MACE-MPA-0 (machine-learned potential) run on Cd3Cu2O6Zn (space group #5) finished: isotropic shear modulus μ (Hill approximation) = 7.87 GPa, VRH Young's modulus = 22.85 GPa, Voigt-Reuss-Hill Poisson ratio ν_VRH = 0.451, polycrystalline longitudinal elastic wave velocity v_l = 4.230 km s⁻¹, v_t (polycrystal) = 1.262 km s⁻¹, elastic Debye temperature θ_D = 164.9 K